Calculated properties

1. Th2Fe9Si (P3m1): r²SCAN bulk modulus 128 GPa
2. Mn6Co3Sn7 (R-3m): r²SCAN bulk modulus 63 GPa